InP (F-43m), Mn_In at the (111) CTB, a rotation twin, charge -1 by r2SCAN (VASP) (remark: a relaxation didn't converge) → magnetic moment of the manganese atom on the lattice site closest to the fault 4.24 Bohr magnetons, μ(Mn) far from the fault 4.23 Bohr magnetons
Ti2AlN (P63/mmc), Mn on the Al site by optB86b-vdW on r2SCAN geometries → magnetic moment on the Mn atom 3.05 Bohr magnetons
V2AlC (P63/mmc), Mn on the vanadium site by r²SCAN → magnetic moment on the Mn atom 2.74 Bohr magnetons, relaxation volume 0.1 Å3, closest Mn-C contact 2.03 Å
TiAl3 (I4/mmm), Mn diffusion by exchange with a vacancy, starting from Mn on Al's site and a vacancy of Al, whose lowest pair has Mn moved to Ti's site by PBEsol on r2SCAN geometries → local magnetic moment on Mn in the most stable configuration 2.19 Bohr magnetons